an independent-particle absorption spectrum (r2SCAN+rVV10, shifted to HSE06's gap) gives LiCu4B9C12N9I5 (P1) (gap: HSE06, wavelength: 589, thickness: 500) a calculated height of the onset of absorption above the band gap of 0.00 eV, a refractive index at 589 nm of 2.14 and a birefringence at 589 nm of 0.289. an independent-particle absorption spectrum (r2SCAN+rVV10, shifted to HSE06's gap) gives Cd2GeAs4 (Pnma) a calculated height of the onset of absorption above the band gap of 0.28 eV, a birefringence at 589 nm of 0.719 and a refractive index at 589 nm of 4.30.